First-principles data

With ωB97M-V/SMD//B3LYP-D4, we obtain for the wet-etch step in which aqueous F⁻ breaks the Ga-N bond of the GaN cluster model Ga(OH)$_2$(H$_2$O)-NHGa(OH)$_2$(H$_2$O) (3 further explicit waters, etchant at 1 mol/L, a path on which the metal first binds the new group) (remark: this method missed its lab check; the metal has fewer neighbors than in many solids, so may react far more easily than its film; the metal may hold too few waters; ωB97M-V's barriers on metals are below measured ones; forms with a further bridge, which can be much lower, were left out) an overall free-energy barrier ΔG‡ (25 °C, largest climb from the reactants or any earlier minimum) of 52.9 kJ mol⁻¹ and a log10 of the per-bond transition state theory rate in s⁻¹ at 25 °C in 1 M etchant of 3.5.

With HSE06 on r²SCAN geometries, we obtain for Fd-3m Si_(1−x)Bi_x with x = 1.85% (9.2×10²⁰ substitutional Bi atoms per cm³) (periodic array of neutral dopants, at the undoped r2SCAN lattice, no spin-orbit coupling) (remark: not checked against measurements) a height of the Fermi level above the conduction band bottom for rigid-band doping of the pure crystal to the same free-electron density of 0.267 eV and a density of states at the Fermi energy for a rigid-band model of the pristine host with equal electron density of 6.2e+21 per eV per cm³.